Simulation summary

Formula & Case & Functional & Remark & net Ru atom uptake per ALD cycle at 300 °C [atoms/nm²] \\
\hline
thermal ALD of Ru on Ru(0001) from Ru(hfac)2(CO)2, then HI, then H2 & doses: 10 Pa for 2 s then 100 Pa for 10 s then 100 Pa for 10 s, with 5 s purges, hfac: hexafluoroacetylacetonate & a mean-field microkinetic model on rev-vdW-DF2 (worse than guessing on published processes) & this model missed its lab check; the model has no sink for the precursor's carbon, so any that stays limits growth; by-products leave only because the model's crowding weakens their binding; self-limited growth, with solid C favoured; the cycles swing, perhaps falsely, and their mean is taken & 0.34 \\